| Formula | System | Theory | Remark | ⟨τ_ph-def⁻¹⟩ at 2 THz [ns⁻¹] | ⟨τ_ph-def⁻¹⟩ at 3 THz [ns⁻¹] | ⟨τ_ph-def⁻¹⟩ at 4 THz [ns⁻¹] | ⟨τ_ph-def⁻¹⟩ at 6 THz [ns⁻¹] | ⟨τ_ph-def⁻¹⟩ at 8 THz [ns⁻¹] | ⟨τ_ph-def⁻¹⟩ at 12 THz [ns⁻¹] |
|---|---|---|---|---|---|---|---|---|---|
| 3C-carborundum | Au_{C}, q = +3, defect density 1×10²⁰ cm⁻³, without phonon-carrier scattering | PBEsol (partly with r2SCAN force constants) + T-matrix and Boltzmann transport | the same calculation in r2SCAN missed its lab check on dopants that give free carriers; the defect's scattering is probably a little low; from a small supercell, whose images affect the defect strongly | 170 | 37 | 21 | 41 | 130 | 140 |